Task: estimate the r2SCAN+rVV10 result for SiMe3(NMe2) adsorbed on Ru(0001), with a full layer of H in fcc hollows (coverage 0.99 per nm², intact).
Answer: total Bader charge summed over the adsorbate atoms, net of nuclear charge 0.04 e and ΔWF on adsorption -0.53 eV

Task: estimate the rev-vdW-DF2 result for SiOC(CH3)(CHC(CH3)(O)) adsorbed on Mo(110) (remark: some starts fell apart, so it may be short-lived).
Answer: q_Bader(ads) -1.90 e, ΔWF on adsorption, 1.12 nm² per adsorbate -0.63 eV and highest-frequency harmonic mode of the adsorbate 3041 cm^-1

Task: estimate the r2SCAN+rVV10 result for EtCOOH adsorbed on amorphous SiO2 with 4.1 F per nm² (coverage 0.69 per nm², intact) (remark: one small patch, and a learned potential made the glass; the surface is metastable, as it has a lower form).
Answer: total Bader charge summed over the adsorbate atoms, net of nuclear charge 0.00 e and vacuum level shift ΔE_vac due to adsorption -0.16 eV

Q: What does rev-vdW-DF2 give for RhO(chd) adsorbed on Rh(211) (chd: 1,3-cyclohexadiene)?
A: The q_Bader(ads) is -0.38 e, the ΔWF on adsorption, 1.07 nm² per adsorbate is -0.62 eV and the highest-frequency harmonic mode of the adsorbate is 3058 cm^-1.

Q: What does rev-vdW-DF2 give for PH* on Cu(111)?
A: The q_Bader(ads) is -0.25 e, the ΔWF on adsorption, 0.9 nm² per adsorbate is -0.21 eV and the highest-frequency harmonic mode of the adsorbate is 2279 cm^-1.

Q: What does r2SCAN+rVV10 give for RuCp2 adsorbed on Si(111), with one CH3 on each top Si atom (coverage 0.87 per nm², intact)?
A: The total Bader charge summed over the adsorbate atoms, net of nuclear charge is -0.01 e and the vacuum level shift ΔE_vac due to adsorption is -0.06 eV.